Calculated properties

Within GGA-PBE, RhCu in Pm$\bar{3}$m (at 12 GPa) is found to have a volume per atom of 12.4 Å3/atom.
Bi$_2$Os$_2$O$_7$ in Fd$\bar{3}$m was studied in SevenNet-0 (machine-learned potential), where its volume per atom equals 13.0 Å3/atom.